First-principles data

We ran HSE06 on r²SCAN geometries on an In atom (neighbours O at 2.08, 2.12, 2.23, 2.26, 2.27 and 2.31 Å; nearest metal In at 3.21 Å; 5.44 Å from the defect) at an O vacancy (charge +1; the missing O was bonded to 3 In and 1 Ga; nearest metals In at 2.1 Å, In at 2.1 Å, Ga at 2.4 Å, In at 2.6 Å and In at 3.6 Å) in amorphous In-Ga oxide (In:Ga = 3:1) (remark: not checked against measurements; a learned potential made the glass; it may ionize in a larger cell; this method's Ga and In couplings were 30 to 70% too small in two measured radicals; the isotropic part lacks core polarization; this form is never the stable one in HSE06) and found that its ¹¹⁵In Fermi contact hyperfine coupling is 77.8 MHz, its principal ¹¹⁵In hyperfine coupling constant of least magnitude is 76.2 MHz, its intermediate-magnitude principal value of the ¹¹⁵In hyperfine tensor is 76.4 MHz and its ¹¹⁵In HFCC (largest-magnitude principal component) is 80.8 MHz. We ran HSE on trigonal In₃Pd₂ (P3̄m1) (r2SCAN structure) and found that its average Fermi velocity is 11.5 ×10⁵ m/s. When rutile-structured TiO₂ with 1 magnesium substituted for titanium and 1 missing oxygen atom per 8 formula units (lowest arrangement found, (101) film clamped to the lattice of SnO2, space group P1, the ideal rutile cell's axes) is calculated with LDA (remark: not checked against measurements; for one orientation of the dopants; the cell is polar, so this may be a frozen ferroelectric's response; undoped rutile TiO2 comes out much too soft; includes local shifts around the defects), the point-charge polarization with formal ionic charges is 19.4 μC/cm². When the aqueous cleavage of the Si-O bond of Si(OH)3-OH by H3PO4 (3 further explicit waters, etchant at 1 mol/L, associative path) is calculated with ωB97M-V/SMD//B3LYP-D4 (remark: this method missed its lab check), the electronic energy change on forming the reactant complex from the isolated reactants is -53.4 kJ mol⁻¹, the electronic energy of the Si–O bond-forming first transition state with respect to the separated reactants is -15.3 kJ mol⁻¹, the electronic energy of the first intermediate (adduct) relative to the separated reactants is -18.3 kJ mol⁻¹, the electronic energy of TS2 (H transfer) relative to the separated reactants is -6.7 kJ mol⁻¹, the electronic energy ΔE of intermediate 2 (adduct) referenced to the free reactants is -26.8 kJ mol⁻¹ and the electronic energy of the third saddle point (Si-O breaking) relative to the separated-reactant limit is -22.9 kJ mol⁻¹. We ran r²SCAN+rVV10//rev-vdW-DF2 on the dissociation of adsorbed CNH into adsorbed CN and H on Mo/N-terminated β-Mo₂N(001) (remark: the same calculation in rev-vdW-DF2 missed its lab check; the program warned about an electronic state) and found that its E_a from the adsorbed reactant is 0.85 eV. We ran GGA-PBEsol on P21/c ZrO₂ with 3.12% of the cations replaced by Mg and 6.25% by Ta (stress-free, one quasi-random Zr29Ta2MgO64 cell) (remark: not checked against measurements) and found that its mean electronic dielectric constant is 5.31. We ran rev-vdW-DF2 on RuO₄ on O-precovered Ru(0001) (quarter monolayer, hcp hollows, 2×2 periodicity) (coverage 0.99 per nm², intact) (remark: not checked against measurements; partly dissociated, with a bond stretched by over 18%; at best metastable, as a reacted form is lower in r2SCAN+rVV10) and found that its adsorption energy E_ads (negative = exothermic) is -3.13 eV. When one Ar atom in amorphous SiBCN with 8 at.% H (Si₂₈B₂₄N₅₄C₈H₁₀ model) is calculated with r²SCAN on r²SCAN+rVV10 geometries (remark: not checked against measurements; the glass is a bond-switching model), the median E_a for permeation (highest transition state on the easiest route through the glass vs. the free gas, n = 5 cells) is 1.76 eV. When the etch step (*Si)2(*SiCl)SiCl + HCl(g) → (*Si)2SiCl2 + *SiHCl (HCl breaking the Si-Si dimer bond; doped with P; P in place of a subsurface Si, two bonds from the site) on Cl/Si(100)-(2×1) with Cl-Si-Si-Cl dimers (1.18 nm² cell) is calculated with r²SCAN+rVV10 (remark: a state is metallic, and so sensitive to the k-mesh), the Si-Cl distance at the transition state (a bond that the reaction forms) is 3.09 Å, the Si-H distance at the transition state (a bond that the reaction forms) is 1.74 Å, the scissile Cl–H bond length in the transition structure is 1.81 Å, the TS bond distance of the Si–Si bond cleaved in the reaction is 2.93 Å and the lower limit of the transition-state imaginary vibrational frequency is 695 cm^-1. When an O atom (neighbours Ga at 1.82 Å (which has 4 O), Zn at 1.99 Å (5 O), In at 2.09 Å (5 O); 2.48 Å from the defect) at an O vacancy holding one H (charge +1; as H on metal; the missing O was bonded to 1 In and 2 Ga; nearest metals Ga at 1.7 Å, In at 2.2 Å, Ga at 2.5 Å, Zn at 3.0 Å and Ga at 3.5 Å) in low-density amorphous structure of InGaZnO₄ at 5.53 grams per cubic centimetre is calculated with r²SCAN ΔSCF (remark: not checked against measurements; a learned potential made the glass; without the cell's charged background, about 0.2 eV higher per unit of positive charge), the O 1s binding energy relative to the average for oxygen in the defect-free film is 0.27 eV. We ran transition-state theory on ωB97M-V//r²SCAN+rVV10 on the reaction O-TaCl4* + SiH4 → O-TaHCl3* + SiH3Cl (ligand swap with a co-reactant; following O-H* + TaCl5 → O-TaCl4* + HCl; the grafted Ta is bonded to one O and one OH of the surface) on α-cristobalite SiO2(101) with 4.9 single silanols per nm² (1.63 nm² cell) (remark: not checked against measurements) and found that its base-10 logarithm of the per-site rate (s⁻¹, per free site) of barrier crossing from the gas at 1 Torr and 100 °C is -8.5, its base-10 logarithm of the per-site rate (s⁻¹, per free site) of barrier crossing from the gas at 1 Torr and 200 °C is -6.0, its base-10 logarithm of the per-site rate (s⁻¹, per free site) of barrier crossing from the gas at 1 Torr and 300 °C is -4.3, its base-10 logarithm of the per-site rate (s⁻¹, per free site) of barrier crossing from the gas at 1 Torr and 400 °C is -3.1, its log10(k/s⁻¹) from the adsorbed state at 100 °C is -3.2 and its log10(k/s⁻¹) from the adsorbed state at 200 °C is 0.0. We ran r²SCAN on HSE06 geometries on N on O's site next to interstitial H in HfSiO4 (I41/amd) (charge -1, spin 1/2, about C1 symmetry, nucleus: Si with 4 O at 1.61 to 1.63 Å, 3.68 Å from the atom with the most spin) (remark: this charge is never the stable one) and found that its spin-up minus spin-down electron count in the atom's Voronoi cell is 0.008 electrons.